Computed values

r2SCAN-D4//ωB97X-D3(BJ) run on intermediate complex in the ligand exchange BBr3 + BCl3 → BBr2Cl + BBrCl2 in the gas phase, singlet, with both the old and the new bonds (remark: not checked against measurements) finished: relative enthalpy ΔH at 298 K (isolated reactants taken as zero) = 60.7 kJ/mol
r2SCAN with a full core hole run on amorphous InGaZnO_x (In/Ga/Zn molar ratio 2/2/1), O atom (neighbours Zn at 1.96 Å (which has 4 O), Zn at 1.97 Å (4 O), In at 2.18 Å (6 O), In at 2.23 Å (5 O)), defect-free, quenched sample 5, 1 eV broadening, energy scale calibrated to ZnO's measured peak (remark: such values missed their lab check; a learned potential made the glass) finished: X-ray absorption onset E_onset at the O K edge (0.25 Mb criterion) = 532.04 eV, O K-edge absorption centroid position in the 528–548 eV window = 538.33 eV, energy position of peak 1 of 2 in the O K-edge X-ray absorption near-edge structure = 533.8 eV, O K-edge absorption peak energy (2nd of 2 peaks) = 536.3 eV
DD-r2SCAN run on monoclinic ZrO2, N_O, on the O site with 3 Zr neighbours at a mean 2.09 Å, net spin 1 μB at charge +4 and 0 μB at charge +3, in a metastable form at charge +4 (remark: it has rearranged away from the named sites; one charge is never the lowest (negative U); the spin is unsure) finished: charge-state transition level (3+/4+) referenced to the VBM = 1.82 eV, charge-state transition level (3+/4+) under the CBM = 4.19 eV
r²SCAN run on amorphous Ga-Zn mixed oxide with a molar Ga-to-Zn ratio of 1:5, O atom (bonded to 2 Ga and 1 Zn at 1.82 to 1.98 Å), defect-free, quenched sample 3 (remark: such values missed their lab check; a learned potential made the glass) finished: C_Q(¹⁷O) = 4.62 MHz, quadrupole asymmetry parameter η = 0.48
PBEsol + Kubo-Greenwood run on Nb (space group Im-3m), N atoms randomly occupying interstitial sites, 6.0 per 100 lattice sites, atoms at rest, averaged over directions (remark: not checked against measurements) finished: residual (zero-temperature) resistivity = 27.0 uOhm cm, ρ_res/c (c = defect concentration) = 4.5 μΩ cm per % of sites
PBEsol ΔSCF on r2SCAN+rVV10 geometries run on pristine anatase TiO2(101), C atom (bonded to N and 2 C; C-N 1.36 Å, C-C 1.40 to 1.41 Å) of intact adsorbed benzotriazole, coverage 0.86 per nm² (remark: not checked against measurements) finished: core-level C 1s binding-energy shift (relative to C bonded to N and 2 C in gaseous benzotriazole, 1.38, 1.40 and 1.41 Å from its heavy neighbours) = -0.22 eV
r2SCAN-D4//ωB97X-D3(BJ) run on gas-phase abstraction Ru(cymene)(chd) + OH → Ru(cyclo[CH2CHCHCHCHCH])(cymene) + H2O, chd: 1,3-cyclohexadiene, cymene: p-cymene (remark: the same calculation in ωB97M-V missed its lab check on activation energies) finished: enthalpy of activation at 298 K (doublet pathway, from separated reactants) = -32.1 kJ/mol
GGA-PBEsol run on single layer Pb2STe of SnS type (upper: Pb and S, lower: Pb and Te), relaxed from a polar start (remark: not checked against measurements) finished: Z_eff per metal atom over its polar displacement = 4.2 e
DD-r2SCAN run on diamond (C), Zr_C, net spin 0 μB at charge 0 and 1 μB at charge -1 (remark: such values missed their lab check) finished: Franck–Condon relaxation energy in charge state 0 after a vertical transition from charge state -1 = 0.12 eV, SHR in charge state 0, from the geometry of charge state -1 = 4.4, effective phonon energy ħΩ in charge state 0, along the 0/-1 configuration coordinate = 27 meV, Franck–Condon relaxation energy in charge state -1 after a vertical transition from charge state 0 = 0.63 eV, SHR in charge state -1, from the geometry of charge state 0 = 27, effective phonon energy ħΩ in charge state -1, along the 0/-1 configuration coordinate = 23 meV
r2SCAN+rVV10 run on a-ZnSnO3, reaction Sn-O + H2 → Sn-H + H-O of one molecule with one Sn-O bond, at one 2 Å bond picked as typical, with the attacked Sn bonded to 5 O, and the leaving O to 2 Sn and 1 Zn at angles of 126° and 132° to the bond, at the transition state (remark: a learned potential made the glass; reducing the cations instead may be far more favourable; the attacked bond doesn't fully break) finished: partial-Hessian imaginary frequency (remaining host atoms fixed) = 845 1/cm, d(Sn–O) between the attacked and leaving atoms = 2.11 Å, internuclear distance r between the target tin and the molecule's hydrogen atom that attacks it = 2.31 Å, d(H_attacking–H_transferred) = 1.12 Å, distance of the transferred hydrogen atom from the leaving oxygen atom = 1.13 Å
r2SCAN+rVV10 run on amorphous SiO2 with one OH group per six Si atoms (Si36O75H6 model), reaction Si-O + HBr → Si-Br + H-O of one molecule with one Si-O bond, at one 1.63 Å bond picked for a low transition state, with the attacked Si bonded to 4 O, and the leaving O to 2 Si at an angle of 136° to the bond, before the molecule comes (remark: the glass is a bond-switching model) finished: Bader charge on Si at the site of attack = 3.26 e, AIM charge on the departing oxygen atom = -1.62 e
r2SCAN ΔSCF on HSE06 geometries run on HfO2/SiO2 on a (110)-oriented silicon substrate, O atom (bonded to 2 Si at 1.62 Å with an angle of 138°; 3.3 Å from the defect's centre; 0.3 Å into the amorphous HfO2 from the SiO2/HfO2 interface nearest the channel's lower face) at interstitial H (charge +1; 1.2 Å into the amorphous HfO2 from the SiO2/HfO2 interface nearest the channel's lower face) in a stack (remark: atoms' shifts narrowly missed their lab check; one small model of the interface; includes this model's interface dipole) finished: O 1s XPS chemical shift from the mean line inside the amorphous SiO2 on the top face of the channel in the defect-free stack = 0.27 eV
RPBE on PBEsol geometries run on Al (space group Fm-3m), Ni_Al at the 60° 1/2⟨110⟩ dislocation, Burgers vector 1/2⟨110⟩, line along ⟨110⟩, glide plane (111), one defect per 8.5 Å of line (remark: the same calculation in r2SCAN missed its lab check) finished: dislocation binding energy Eb (Eb > 0 means attraction) = 0.30 eV
HSE06 ΔSCF run on a-Al2O3/a-InGa3Zn2O8 stack, O atom (bonded to 1 Al at 1.78 Å, 1 Ga at 1.87 Å and 1 In at 2.35 Å; bonded to the added Al; 3.9 Å into the amorphous InGa3Zn2O8 from the interface) at Al on Ga's site (charge 0; 2.1 Å into the amorphous InGa3Zn2O8 from the interface) in a stack (remark: atoms' shifts narrowly missed their lab check; one small model of the interface) finished: ΔEB(O 1s) referenced to the average line position inside the a-InGa3Zn2O8 layer without the defect = -0.20 eV
LAK ΔSCF on r2SCAN geometries run on amorphous Ga-Zn mixed oxide with a molar Ga-to-Zn ratio of 1:1, O atom (of a hydroxyl; neighbours Ga at 1.93 Å (which has 5 O), Zn at 2.02 Å (5 O), Zn at 2.14 Å (4 O); H at 0.983 Å; 0.98 Å from the defect) at interstitial H (charge +1; as a hydroxyl; nearest metals Zn at 2.3 Å, Ga at 2.6 Å, Ga at 2.6 Å, Zn at 2.6 Å and Zn at 2.7 Å) (remark: a learned potential made the glass; without the cell's charged background, about 0.2 eV higher per unit of positive charge) finished: XPS chemical shift ΔEb of the O 1s level relative to its mean in the defect-free film = 1.26 eV
GGA-PBEsol run on anatase polymorph of TiO2 doped substitutionally with 1 Lu (for Ti) and interstitially with 1 H per 16 formula units, lowest arrangement found, stress-free, space group Pm, the ideal anatase cell's axes a ≤ b (remark: the same calculation in PBEsol on the r2SCAN+rVV10 structure missed its lab check) finished: aa component of the electronic dielectric tensor = 6.54, relative permittivity at optical frequencies for E ∥ b = 6.38, cc component of the high-frequency dielectric tensor ε∞ = 5.96